First-principles data

amorphous In-Ga oxide (In:Ga = 1:2), Ga atom (bonded to 5 O; 3.31 Å from the defect) at interstitial H (charge -1; as H on metal; nearest metals Ga at 1.5 Å, Ga at 2.1 Å, In at 2.8 Å, Ga at 2.8 Å and In at 2.9 Å)
functional: LAK on r²SCAN geometries
remark: such values missed their lab check; a learned potential made the glass; usually not the lowest form at this charge; the sign means little, as η is near 1
NQCC C_Q for Ga-71: 10.9 MHz

amorphous InGaZnO4 (cooled at 270 K/ps), Ga atom (neighbours O at 1.83, 1.86 and 1.93 Å; H at 1.59 Å; nearest metal Ga at 3.12 Å; 1.59 Å from the defect) at an O vacancy holding one H (charge +1; as H on metal; the missing O was bonded to 2 In, 1 Ga and 1 Zn; nearest metals Ga at 1.8 Å, Zn at 2.2 Å, In at 2.6 Å, In at 2.8 Å and Ga at 3.3 Å)
functional: HSE06 on r²SCAN geometries
remark: such values missed their lab check; a learned potential made the glass
NQCC C_Q for Ga-71: 19.7 MHz
electric field gradient asymmetry parameter: 0.30

indium gallium oxide (amorphous, 2 In per 1 Ga), Ga atom (bonded to 5 O at 1.80 to 2.07 Å), non-defective cell, melt-quench realization 1
functional: r2SCAN meta-GGA
remark: such values missed their lab check; a learned potential made the glass
NQCC C_Q for Ga-71: -16.1 MHz
electric field gradient asymmetry parameter: 0.26

amorphous In-Ga-Zn oxide (In:Ga:Zn = 5:1:3), Ga atom (bonded to 4 O at 1.84 to 1.85 Å), defect-free, quenched sample 1
functional: HSE06 on r²SCAN geometries
remark: such values missed their lab check; a learned potential made the glass
NQCC C_Q for Ga-71: 18.1 MHz

glassy Ga2O3, Ga atom (bonded to 5 O; 3.87 Å from the defect) at interstitial H (charge -1; as a hydroxyl; nearest metals Ga at 2.6 Å, Ga at 2.6 Å, Ga at 2.8 Å, Ga at 2.9 Å and Ga at 3.1 Å)
functional: HSE06 on r²SCAN geometries
remark: such values missed their lab check; a learned potential made the glass; metals trap two of the electrons, and in HSE06 such forms are almost never as stable as charge +1; includes a lasting rearrangement of the glass
NQCC C_Q for Ga-71: 8.6 MHz

a-In–Ga–Zn–O with cation ratio In:Ga:Zn = 1:3:2, Ga atom (bonded to 5 O; 3.84 Å from the defect) at an O vacancy (charge 0; the missing O was bonded to 1 Ga and 3 Zn; nearest metals Zn at 1.4 Å, Ga at 1.6 Å, Zn at 2.0 Å, Zn at 2.0 Å and Ga at 3.1 Å)
functional: HSE06 on r²SCAN geometries
remark: such values missed their lab check; a learned potential made the glass
NQCC C_Q for Ga-71: 20.8 MHz

a-In–Ga–Zn–O with cation ratio In:Ga:Zn = 5:1:6, Ga atom (bonded to 5 O; 3.66 Å from the defect) at an O vacancy holding one H (charge -1; as H on metal; the missing O was bonded to 1 In and 3 Zn; nearest metals Zn at 1.6 Å, Zn at 1.8 Å, In at 2.0 Å, Zn at 2.2 Å and Zn at 3.1 Å)
functional: HSE06 on r²SCAN geometries
remark: such values missed their lab check; a learned potential made the glass; it may ionize in a larger cell; metals trap two of the electrons, and in HSE06 such forms are almost never as stable as charge +1
NQCC C_Q for Ga-71: -22.9 MHz